Computed values

According to PBE, Ba1 O12 Sb4 Sr1 in P2/m has a minimum first-shell coordination distance d_min of Ba of 2.694 Å and a longest Ba–neighbour distance in the first coordination sphere of 2.697 Å. At the PBE level, BaLa2TiO6 in R32 (remark: doubtful) shows a minimum first-shell coordination distance d_min of Ba of 2.495 Å and a longest Ba–neighbour distance in the first coordination sphere of 2.495 Å.